First-principles data

formula & space group & functional & lowest optical phonon at the zone centre (negative if imaginary) [cm⁻¹] \\
\hline
hcp Cu & P63/mmc & ADP (force field) & 112.4 \\
C₆H₂₃N₃NiO₇Se & P-1, No. 2 & rVV10 & 31.92 \\